Simulation summary

Within DFT (r2SCAN), Sm2RhAg (Fm-3m) is found to have a plasma frequency anisotropy ω_p,mid/ω_p,max along the principal axes of 1, a fraction of incident solar radiation absorbed by a flat surface of 43 %, a T_vis (daylight, 10 nm thick film) of 32 %, a localised surface plasmon Q factor (−ε_1/ε_2) for 633 nm light of 0.00, a reflectance R at λ = 633 nm of 43 % and a reflectance difference between polarizations at 633 nm of 0 points.